Task: estimate the PBEsol on r2SCAN+rVV10 geometries result for a free-standing (-101) film of 8 cation layers cut from monoclinic (P21/c) HfO2 (bare) (remark: not checked against measurements).
Answer: surface formation energy (mean of both faces) 1.50 J/m2, ΔE_tot w.r.t. the bulk P21/c phase 404.7 meV per cation and unsigned vacuum potential jump ΔV_vac between opposite faces 0.01 eV

Q: What does HSE06 ΔSCF give for the mean line of the regular Zn atoms inside the amorphous InGaZn4O7 in a stack of amorphous HfO2 on an amorphous InGaZn4O7 substrate (remark: one small model of the interface)?
A: The EB(Zn 2p3/2) with respect to the VBM of a-InGaZn4O7, calibrated with a single experimental peak is 1019.28 eV.

Q: What does HSE06 give for a Mo_i center in A-type lanthanum oxide?
A: The dNN(Mo–O) at q = +6 is 1.90 angstrom, the dNN(Mo–O) at q = +4 is 2.07 angstrom, the dNN(Mo–O) at q = +3 is 2.14 angstrom, the dNN(Mo–O) at q = +2 is 2.24 angstrom, the dNN(Mo–O) at q = +1 is 2.26 angstrom and the dNN(Mo–O) at q = 0 is 2.29 angstrom.

Q: What does r2SCAN-D4//ωB97X-D3(BJ) give for bond scission in a free BH(NH2) molecule to form BH and NH2 (remark: not checked against measurements)?
A: The bond cleavage energy at 0 K is 5.41 eV.

Task: estimate the PBEsol result for Heusler Cu2ZrAl (space group Fm-3m) (remark: not checked against measurements).
Answer: squared Drude plasma energy 28.7 eV²

Q: What does r2SCAN+rVV10 give for wurtzite AlN with 8.33% Zn and 8.33% Hf on the cation sublattice ((0001)-oriented film at -3% biaxial strain, single Al40Zn4Hf4N48 special quasirandom structure, monodomain) (remark: this method missed its lab check)?
A: The substrate-clamped piezoelectric constant d33,f in the out-of-plane direction is 3.08 pm/V.

Task: estimate the DD-PBE0 on HSE06 geometries result for the H_i-F_i complex in IGZO (space group P2/m) (Ga and Zn ordered in rows, charge +1, spin 1/2, about C1 symmetry, nucleus: In with 6 O at 2.15 to 2.26 Å, 3.16 Å from the atom with the most spin) (remark: a lower, rearranged state exists).
Answer: ¹¹⁵In nuclear quadrupole coupling constant 206 MHz and N↑ − N↓ in the atom's Voronoi cell -0.001 electrons

Q: What does r2SCAN+rVV10 give for Ca+Zr co-substituted rocksalt AlN (cation-site fractions: 4.17% Ca, 4.17% Zr) (zero stress, one Al44Ca2Zr2N48 special quasirandom structure (SQS))?
A: The average volume per cation is 17.34 Å³.

Q: What does rev-vdW-DF2 give for atomic H adsorbed on Al-terminated θ-CuAl2(001) precovered with 5.5 Cl per nm² (periodic surface cell of 1.46 square nanometres)?
A: The nearest surface Al distance from adsorbate H is 1.67 angstrom.

Task: estimate the LAK ΔSCF on r2SCAN geometries result for an O atom (bonded to 2 Ta at 1.83 to 2.02 Å with an angle of 139°; 4.0 Å into the amorphous Ta2O5 from the electrode's outer plane) in a stack of TiN(001)/a-Ta2O5/TiN(001) stack with 5.2 extra O atoms per nm² (remark: atoms' shifts narrowly missed their lab check; one small model of the interface; the oxide's binding energies are probably too high).
Answer: O 1s CEBE (zero at EF, scale calibrated to one measured line) 530.79 eV

Q: What does PBE0-D3(BJ)/SMD//B3LYP-D4 give for the aqueous cleavage of the Ge-Si bond of Ge(SiH3)(OH)2-SiH3 (a cluster model of SiGe) by NH2O⁻ (3 further explicit waters, etchant at 1 mol/L, associative path) (remark: this method missed its lab check)?
A: The complexation free energy at 25 °C (reactant complex minus separated reactants) is -8.5 kJ/mol, the Gibbs free energy of the first transition state (Ge-O bond formation and H transfer) relative to the separated reactants at 25 °C is 10.6 kJ/mol, the Gibbs free energy of the first intermediate (adduct) relative to the separated reactants at 25 °C is 8.6 kJ/mol, the ΔG(isolated reactants → transition state 2) for cleavage of the Ge–Si bond at 25 °C is 79.2 kJ/mol, the Gibbs energy of the 2nd intermediate with respect to the infinitely separated reactants at 25 °C (bond ruptured, new group attached to the centre) is 68.2 kJ/mol and the ΔG‡ for H transfer via TS3 measured from the separated reactants at 25 °C is 70.3 kJ/mol.

Q: What does a collision-limit estimate on PBE0-D3(BJ) give for the gas-phase reaction [InCl3]2 → 2 InCl3 (remark: not checked against measurements)?
A: The upper limit of log10 k∞ (k∞ in s⁻¹) at 200 °C is 4.9, the upper limit of log10 k∞ (k∞ in s⁻¹) at 300 °C is 7.3 and the upper limit of log10 k∞ (k∞ in s⁻¹) at 400 °C is 9.0.